Calculated properties

Q: What does optB88-vdW//rev-vdW-DF2 give for the surface step SiCl$_2$OCH(CH$_3$)$_2$* → CH$_3$CH(CH$_3$)O* + SiCl$_2$* on silicon/titanium-terminated C54-TiSi$_2$(131), cell axes a < b < c (remark: not checked against measurements)?
A: The reaction energy (each species adsorbed separately) is -0.56 eV.

Q: What does LAK on r²SCAN geometries give for an O atom (bonded to 2 In and 1 Ga; 3.68 Å from the defect) at an O vacancy holding one H (charge -1; as H on metal; the missing O was bonded to 1 In and 2 Ga; nearest metals Ga at 1.8 Å, In at 2.1 Å, Ga at 2.1 Å, Ga at 3.4 Å and Ga at 3.6 Å) in amorphous oxide of In and Ga in the atomic ratio 1:5 (remark: such values missed their lab check; a learned potential made the glass; metals trap two of the electrons, and in HSE06 such forms are almost never as stable as charge +1)?
A: The quadrupole coupling C_Q of ¹⁷O is 5.17 MHz.

Task: estimate the optB86b-vdW result for a bilayer of α-In2Se3-type Ga2Te3 (fourfold side up) on α-In2Se3-type Ga2Te3 (fourfold side down) sliding from AbBcA BcAaB to AbBcA CaBbC stacking (stacking order: bottom → top, anions: uppercase) (remark: not checked against measurements; rough, as the gap is nearly or fully closed; a layer's own planes slip at some shifts, so it may keep its form only by symmetry; sensitive to the choice of valence shells).
Answer: interlayer binding energy (in AbBcA BcAaB stacking) 23.40 meV/Å²

Q: What does DFT-r2SCAN give for a regular Hf-O bond near the interface of amorphous HfO2 on amorphous SiO2 (model 2) (0.9 Å into the amorphous HfO2 from interface 1, total charge 0, reaction: Hf-O + H2O → Hf-OH + H-O) (remark: one path at one site in one model; the bonds that change differ from those named; the top is that of another move than the named bonds'; only H's modes are counted, with one too many at the saddle; not checked against measurements)?
A: The zero-point correction to the forward barrier (with hydrogen) is -0.015 eV, the zero-point correction to the forward barrier (with deuterium) is -0.011 eV, the zero-point correction to the reverse barrier (with hydrogen) is -0.016 eV, the zero-point correction to the reverse barrier (with deuterium) is -0.011 eV, the zero-point correction to the reaction energy (with hydrogen) is 0.001 eV and the zero-point correction to the reaction energy (with deuterium) is 0.001 eV.